Simulation summary

manganese indium zirconium selenide MnIn2Zr2Se6 in #12
functional: r2SCAN+rVV10
atomic volume: 26 A^3/atom

titanium palladium antimonide Ti10PdSb5 in #97, 121Sb Mössbauer resonance
functional: r²SCAN
average isomer shift relative to InSb: 2.37 mm/s

Ba2Pd6InSn in C2/m
functional: r²SCAN
Ba 5d partial density of states at the Fermi level per eV per Ba atom: 0.22
Pd 4d partial density of states at the Fermi level per eV per Pd atom: 0.18
In 5s partial density of states at the Fermi level per eV per In atom: 0.051
In 5p partial density of states at the Fermi level per eV per In atom: 0.45
Sn 5s partial density of states at the Fermi level per eV per Sn atom: 0.041
Sn 5p partial density of states at the Fermi level per eV per Sn atom: 0.64

ordered Ba0.5Sr1.5Ni in #12
functional: r2SCAN+rVV10
Ba 5d partial density of states at the Fermi level per eV per Ba atom: 0.79
Sr 4d partial density of states at the Fermi level per eV per Sr atom: 0.55
Ni 3d partial density of states at the Fermi level per eV per Ni atom: 0.49

bismuth indium sulfide BiInS2 in #12
functional: r2SCAN+rVV10
C11: 161 GPa
C12: 24.7 GPa
C13: 21.1 GPa
C22: 83.2 GPa
C23: 31.7 GPa
C33: 69.8 GPa

intermetallic CaAg6Sn6 in #71, 119Sn Mössbauer resonance
functional: r²SCAN
⟨δ⟩ relative to CaSnO3 or SnO2: 2.44 mm/s

ClIY in #12
functional: r2SCAN+rVV10 shifted to the HSE06 gap
n(0): 2.50
electronic dielectric constant: 6.27
index of refraction at 589 nm: 2.41
double refraction at long wavelengths: 0.720
Δn at 589 nm: 2.227
optical absorption edge at 1 μm⁻¹ (direct transitions only): 1.35 eV

C18H13N3O3 in #2
functional: r2SCAN+rVV10
convex hull distance ΔE_hull: 329 meV/atom
atomization energy per atom: 5.23 eV per atom
crystal density: 1.51 g/cm³